{"formula": "NaMgAs", "sg": "P4/nmm, no. 129", "case": "(001) in-plane biaxial strain of +1%", "xc": "DFT (PBEsol)", "softest optical mode frequency at q = 0 (negative if unstable) [cm^-1]": 81.82, "isotropic average of the lattice thermal conductivity tensor at 300 K [W/(m·K)]": 2.142, "lattice thermal conductivity perpendicular to the c axis at 300 K [W/(m·K)]": 2.509, "lattice thermal conductivity κ_L along c at 300 K [W/(m·K)]": 1.408, "lattice thermal conductivity (κ_xx + κ_yy + κ_zz)/3 at 300 K with one isotope per element [W/(m·K)]": 2.178}